Al6CoNi(11-20) surface (space group R3m), 4.1 Å thick layer by DFT-r2SCAN -> mean distance to the nearest neighbour 2.567 Å, distance between the film's outermost nuclei 2.877 Å, shortest distance between two atoms 2.237 Å
SrCa2Cu9 (space group C2/m) by DFT-r2SCAN -> density of states within about 0.4 eV of the Fermi level 0.419 states/eV per atom
O3W (space group R-3c) by EV93 (remark: doubtful) -> hole mass (harmonic mean over directions) 4.122 m_e
CoGaRhZn (space group F-43m) by DFT-r2SCAN -> lattice constant a 5.845 Å
Al4AsInN4 (space group I-4) by DFT-r2SCAN -> hole mass (harmonic mean over directions) 1.896 m_e
AlTa5W4 (space group P4/mmm) by HSE12s -> theoretical band gap 0.00 eV
Se3SrZr (space group Pnma), Br-on-Se substitution (Br_Se) (next to 3 Zr), 1/24 substitution by DFT-r2SCAN -> lattice constant a 9.057 Å, lattice constant b 3.984 Å, lattice constant c 14.55 Å, mean distance from the doped site to its 3 nearest neighbours 2.879 Å, change in volume per atom 0.032 %
LaYCo2 (space group Amm2) by DFT-PBEsol -> density of states within about 0.4 eV of the Fermi level 1.183 states/eV per atom
AgAlCu5Pt (space group R3m), Pb-on-Ag substitution (Pb_Ag), 1/4 substitution by r²SCAN-L (remark: doubtful: it includes the strain energy of another functional's geometry) -> substitution energy 0.63 eV
CuIn2PSe2 (space group I-4m2), (100) surface, 4.1 Å film by HSE12 -> theoretical band gap 1.71 eV
ZrTiMoIr (space group F-43m) by r²SCAN+SOC -> density of states within about 0.4 eV of the Fermi level 0.717 states/eV per atom
S8Sn3Ti (space group R-3m), neutral S-site vacancy (V_S) (next to 2 Sn and 1 Ti), relative to the pure elements, supercell of 24 atoms by DFT-r2SCAN -> formation energy 1.39 eV
Ag2Cu4Ni (space group R3m) by EAM (force field) -> volume 13.6 Å³ per atom
chalcopyrite CuInS2, Ca-on-Cu substitution (Ca_Cu), 1/8 substitution by DFT (LDA) (remark: doubtful: it includes the strain energy of another functional's geometry) -> substitution energy -1.66 eV
Pb2RuBiO6, (001) film, about 8 Å thick (on the ordered crystal's own axes), with Sr for the outermost Pb by HISS -> theoretical band gap 2.41 eV
AgAu3Ba2Ga4 (space group P-4m2), neutral Ga antisite on the Au site (Ga_Au) (5-fold site), relative to the pure elements, supercell of 30 atoms by DFT-r2SCAN -> formation energy 0.31 eV
YInSe3 (space group R3c), (11-20) surface, 10.6 Å film by DFT-HSE06 -> ionization energy 6.57 eV
In5P4Sb (space group Imm2) by sX-LDA -> theoretical smallest direct gap 0.175 eV
Ba7Cl2F12 (space group P-6), Te-on-Cl substitution (Te_Cl) (18-fold site), 1/4 substitution by r²SCAN+D4 -> net spin moment of the cell 1 μB, largest spin moment on one atom 0.743 μB
BiLa2Rh2, (100) slab, slab thickness of about 8 Å, indexed in the ordered cell, La atoms nearest the surface replaced with Nd by MS1 -> density of states within about 0.2 eV of the Fermi level 0.463 states/eV per atom, spin polarisation near the Fermi level 1.87 %, largest spin moment on one atom 2.716 μB
AcCFN2(010) surface (space group P2_1/m), 6.2 Å thick layer by HISS -> electron affinity 0.98 eV
AlGa2InSe6(110) surface (space group C2/c), 8.4 Å thick layer by DFT-HSE06 -> electron affinity 4.16 eV
Al4Cr(001) surface (space group I4/m), 10.3 Å thick layer by DFT-PBEsol (remark: doubtful) -> density of states within about 0.2 eV of the Fermi level 0.607 states/eV per atom, spin polarisation near the Fermi level 8.05 %, largest spin moment on one atom 2.750 μB
Se5Sn6 (space group C2/m) by PET-OMAD-S (machine-learned potential) -> formation energy -0.33 eV per atom
Cl6CrNaTl2(11-20) surface (space group P-3m1), 10.3 Å thick layer by DFT-HSE06 -> surface energy 0.09 J/m²
Ga2Mn6Sn4Y (space group P6/mmm) by DFT-r2SCAN -> density of states within about 0.4 eV of the Fermi level 0.601 states/eV per atom, spin polarisation near the Fermi level -35.52 %, largest spin moment on one atom 2.766 μB
Rh2YZn2(100) surface (space group P4/mbm), 10.8 Å thick layer by MACE-MPA-0 (machine-learned potential) -> surface energy 1.43 J/m²
SrCaRuCuO6 (space group R3) by DFT-r2SCAN -> largest spin moment on one atom 1.750 μB
CuO3Si (space group Pmma), Nb-on-Si substitution (Nb_Si), 12.5% Nb doping by r²SCAN+rVV10 (remark: not the ground state) -> theoretical gap between filled and empty levels 0.000 eV
Ru2ScZr (space group Fm-3m), neutral Ru-site vacancy (V_Ru), calculated in a cell of 32 atoms by DFT-PBEsol (remark: doubtful: the average over energy may be far from the value at the Fermi level itself, and can even change the other way) -> density of states within about 0.4 eV of the Fermi level 0.492 states/eV per atom
Mn2S4V (space group C2/m) by DFT-r2SCAN -> magnetic moment 1.57 μB per atom
Co2NiTa, (100) slab, ~9 Å thick, outermost Co replaced by Cu by HISS -> theoretical band gap 0.00 eV